{"compound": "cubic InBa4I3", "space_group": "Pm-3m", "method": "hybrid DFT (HSE06)", "theoretical electronic band gap [eV]": 0.00}
{"compound": "AgZnInTe3", "space_group": "C222", "method": "r2SCAN+rVV10", "shear modulus of elasticity [GPa]": 16, "tensile modulus [GPa]": 44}
{"compound": "monoclinic Al3FeMn2", "space_group": "C2/m", "method": "DFT (r2SCAN)", "total magnetic moment per atom [μ_B/atom]": 0.00}
{"compound": "monoclinic V3CaO6", "space_group": "P21/c", "method": "r2SCAN+U", "site magnetic moment (max.) [μ_B]": 1.49, "magnetization [T]": 0.54, "magnetic energy difference ΔE = E_other − EFM (lowest-energy other order) [meV per magnetic atom]": 5}
{"compound": "orthorhombic barium nickel tetrafluoride (BaNiF4)", "space_group": "Cmc21", "method": "DFT (r2SCAN)", "shear modulus of elasticity [GPa]": 30, "tensile modulus [GPa]": 78}
{"compound": "orthorhombic BiCaLi", "space_group": "Pnma", "method": "the study of doping limits (r2SCAN, against HSE06's band edges)", "n-type Fermi-level pinning position below the conduction band edge [eV]": -0.238, "p-type pinning level E_pin − E_VBM [eV]": -1.04}
{"compound": "orthorhombic NbAsTe", "space_group": "Immm", "method": "DFT (r2SCAN)", "B0 [GPa]": 96}
{"compound": "tetragonal Ta2Pr2CaN6", "space_group": "I4/mmm", "method": "DFT (r2SCAN)", "remark": "4f moments left out", "total magnetic moment per atom [μ_B/atom]": 0.00}